Calculated properties

Mo4AlSe8 (#160) by DFT (PBE) -> formation energy per atom -0.63 eV atom⁻¹
InAlO3 (#221) by r2SCAN+rVV10 -> bulk modulus B 210 GPa
ScCu3In2O6 (C2/m), +0.5% uniaxial strain along [010] by DFT (PBEsol) (remark: doubtful) -> hole effective mass m_h* harmonically averaged over directions 3.267 m_e
thallium(I) iodide, nanosheet, +1.5% in-plane biaxial strain by DFT (PBEsol) -> electron affinity 2.71 eV
BiScAl2O6 (#121) by DFT (LDA) -> mean atomic volume 9.8 Å^3/atom
ZnSnPbCl6 (#149) by DFT (PBE) (remark: doubtful: it includes the strain energy of another functional's geometry) -> formation energy per atom -1.05 eV atom⁻¹
zirconium germanate (#115) by HSE06@PBE -> calculated bandgap energy 2.36 eV
mercury selenide (#63) by rev-vdW-DF2 -> density of states N(E) averaged over approximately E_F ± 0.2 eV 0.493 states/eV per atom, mean magnitude of the group velocity on the Fermi surface 5.702 10⁵ m/s